Formula; System; Functional; Remark; ²⁹Si isotropic hyperfine coupling constant [MHz]; ²⁹Si anisotropic hyperfine parameter b (with A∥ = a + 2b) [MHz]
diamond cubic Si; pair made of an interstitial O atom and a N substitutional, charge 0, spin 1/2, about C1 symmetry, nucleus: Si with 4 Si at 2.35 to 2.36 Å, 3.72 Å from the atom with the most spin; PBEsol on HSE06 geometries; the isotropic part lacks core polarization; -27.0; -3.94